Computed values

PBEsol predicts that a sheet of Ga<sub>6</sub>SeS<sub>5</sub> (remark: doubtful: it includes the strain energy of another functional's geometry) has an energy of mixing from GaSe and GaS as such sheets of 2.038 meV/atom.

PBE predicts that a sheet of Ga<sub>3</sub>Se<sub>2</sub>S (remark: doubtful: the cell and its end members may not have kept one structure) has an energy of mixing from GaSe and GaS as such sheets of 1.355 meV/atom.